{"formula": "cesium fluorosulfate", "sg": "P21/c, monoclinic", "xc": "r2SCAN", "electron band mass [m₀]": 0.53}
{"formula": "CdNaO4V", "sg": "Cmcm, orthorhombic", "xc": "r2SCAN", "electron band mass [m₀]": 1.40}
{"formula": "Cr2NiO6Ti", "sg": "R3, rhombohedral", "xc": "r2SCAN+U", "electron band mass [m₀]": 6.20}
{"formula": "CuO12Pu3Tl2", "sg": "C2/m, monoclinic", "xc": "r2SCAN", "electron band mass [m₀]": 4.00}
{"formula": "HISeZr", "sg": "R3m, rhombohedral", "xc": "r2SCAN+rVV10", "electron band mass [m₀]": 0.88}
{"formula": "Br2Cu2ITl", "sg": "P21/m, monoclinic", "xc": "r2SCAN+rVV10", "electron band mass [m₀]": 0.48}
{"formula": "NSeSn", "sg": "P21/c, monoclinic", "xc": "r2SCAN+rVV10", "electron band mass [m₀]": 0.22}
{"formula": "Tl2NbSCl5", "sg": "I4mm", "xc": "r2SCAN+rVV10", "electron band mass [m₀]": 1.60}
{"formula": "CaSeO3", "sg": "P21/m", "xc": "r2SCAN", "electron band mass [m₀]": 2.00}
{"formula": "Ba3(SH)4S", "sg": "P-3m1", "xc": "r2SCAN+rVV10", "electron band mass [m₀]": 0.94}
{"formula": "Ca2MoO6Zn", "sg": "R3, rhombohedral", "xc": "r2SCAN", "electron band mass [m₀]": 5.40}
{"formula": "GaSe3V", "sg": "P21/m, monoclinic", "xc": "r2SCAN+rVV10", "electron band mass [m₀]": 2.50}
{"formula": "LuRbS3Zn", "sg": "Cmcm, orthorhombic", "xc": "r2SCAN+rVV10", "electron band mass [m₀]": 0.59}
{"formula": "BiCs3Sm2Te6", "sg": "C2/m, monoclinic", "xc": "r2SCAN+rVV10", "electron band mass [m₀]": 0.72}
{"formula": "RbK2InCl6", "sg": "R3", "xc": "r2SCAN+rVV10", "electron band mass [m₀]": 0.83}
{"formula": "Bi2ClHoO4", "sg": "P4/mmm, tetragonal", "xc": "r2SCAN", "electron band mass [m₀]": 0.29}
{"formula": "Cs4Fe2O5", "sg": "C2/c, monoclinic", "xc": "r2SCAN+U", "electron band mass [m₀]": 1.40}
{"formula": "K2O18Te4U3", "sg": "P-1, triclinic", "xc": "r2SCAN", "electron band mass [m₀]": 49.00}
{"formula": "ruthenium dioxide", "sg": "Pa-3, cubic", "xc": "HSE06", "electron band mass [m₀]": 0.96}
{"formula": "BaSnSr", "sg": "Pnma, orthorhombic", "xc": "r2SCAN", "electron band mass [m₀]": 0.33}
{"formula": "Ba2GeSe4", "sg": "P21/m", "xc": "r2SCAN+rVV10", "electron band mass [m₀]": 0.54}
{"formula": "MnSnTe4Tl2", "sg": "I-42m, tetragonal", "xc": "r2SCAN+rVV10", "electron band mass [m₀]": 0.30}
{"formula": "CrSnGeO6", "sg": "P42nm", "xc": "r2SCAN+U", "electron band mass [m₀]": 6.50}
{"formula": "NaNb3O16Te4", "sg": "P21/m, monoclinic", "xc": "r2SCAN", "electron band mass [m₀]": 1.70}